Computed values

[HSE06 on r2SCAN geometries] amorphous indium-zinc oxide (5:1 In:Zn), O atom (bonded to 3 In at 2.18 to 2.26 Å), defect-free, quenched sample 4 (remark: such values missed their lab check; a learned potential made the glass): ¹⁷O QCC (C_Q) = 2.36 MHz
[LAK on r2SCAN geometries] amorphous InGaZnO_x (In/Ga/Zn molar ratio 2/1/3), O atom (bonded to 1 In, 1 Ga and 1 Zn; 3.04 Å from the defect) at an O vacancy (charge +2; the missing O was bonded to 2 Ga and 2 Zn; nearest metals Ga at 2.1 Å, Zn at 2.2 Å, Zn at 2.4 Å, Ga at 2.4 Å and Zn at 3.2 Å) (remark: such values missed their lab check; a learned potential made the glass): ¹⁷O QCC (C_Q) = 5.10 MHz